Computed values

SCAN run on AuCuIn4 (P4/mmm, no. 123) finished: density of states within about 0.4 eV of the Fermi energy = 0.336 states/eV per atom
vdW-DF2 run on BaRh2GaAs (I4mm) finished: density of states within about 0.4 eV of the Fermi energy = 0.356 states/eV per atom
DFT (r2SCAN) run on TiTaAl2 (P4/mmm), Ga substituting for Al, 1 in 16 finished: density of states within about 0.4 eV of the Fermi energy = 0.549 states/eV per atom
HSE12s run on ordered La3GeTe1.5S0.5 (P-1, no. 2), neutral native La interstitial, 36-atom cell finished: density of states within about 0.4 eV of the Fermi energy = 0.370 states/eV per atom